DFT results

ordered In$_{0.75}$Al$_{0.25}$Sb (No. 121), silicon-for-aluminum substitution, under the most favorable growth conditions for the defect
functional: r²SCAN+rVV10 with HSE06 band edges
defect formation energy at the valence band maximum (q = +1): 0.25 eV
defect formation energy at the valence band maximum (q = 0): 1.08 eV
defect formation energy at the valence band maximum (q = -1): 2.58 eV